PbSn (space group R-3m, rhombohedral), started as CuPt type by r²SCAN+rVV10 → calculated band-gap energy 0.00 eV
tungsten dinitride (space group Fd-3m, cubic), +4.5% uniaxial strain along [001], other dimensions held by DFT-PBEsol → CBM effective mass 0.13 m_0
CdMgC2S6 (space group R-3, rhombohedral) by PET-OMat-S (machine-learned potential) → single-crystal elastic constant C44 12.65 GPa, isotropic Poisson ratio (VRH) 0.329, aggregate compressional wave velocity VP 4.853 km s⁻¹, isotropic aggregate VS 2.451 km s⁻¹, Debye temperature from elastic wave velocities 302.4 K
CuH4CoO4 (space group P-1, triclinic), +1.6% uniaxial strain along [100], other dimensions held by rVV10 → net magnetic moment μ 0.40 μB/atom
InAl5PAs5 (space group Cm, monoclinic) by r²SCAN+D4 → calculated band-gap energy 1.53 eV
Li3NbS4 (space group P-43m, cubic) by DFT-PBEsol → Hill-averaged shear modulus GH 6.46 GPa, Hill Young's modulus EH 16.32 GPa, single-crystal elastic constant C11 31.57 GPa, single-crystal elastic constant C12 1.46 GPa, single-crystal elastic constant C44 3.36 GPa
Pt3Fe (space group Cmmm, orthorhombic), +4.5% biaxial strain in the (001) plane by TPSS → net magnetic moment μ 1.02 μB/atom; vs expt.: unstrained Pt3Fe (disordered fcc, Fm-3m): saturation moment per atom 1 μB (disordered by cold working, low temperature)
LiS4Br, sheet by DFT-HSE06 → calculated band-gap energy 0.00 eV
HfNb2CN2 (space group I4mm), on the lattice of TiNb2CN2 by DFT (LDA) → D(E) averaged from about 0.2 eV below to about 0.2 eV above EF 0.314 states/eV per atom
zinc-blende indium(III) arsenide (space group F-43m, cubic), at 4 GPa by mBJ → calculated band-gap energy 0.75 eV; vs expt.: InAs (F-43m) at ambient pressure: band gap 0.35 eV (bulk)
HfWO5 (space group Pmn2_1, orthorhombic) by DFT-r2SCAN (remark: doubtful) → hole eff. mass (directional harmonic avg.) 1.646 m_0
palladium monosilicide (space group P2_13, cubic) by DFT-PBE → mass density 7.680 g cm⁻³, mean nearest-neighbour distance 2.580 Å, lattice parameter a 4.882 Å, mean distance d_avg of the 13 nearest atoms from the Pd site 2.804 Å; vs expt.: PdSi (MnP type, Pnma): density 7.693 g/cm³ (X-ray density)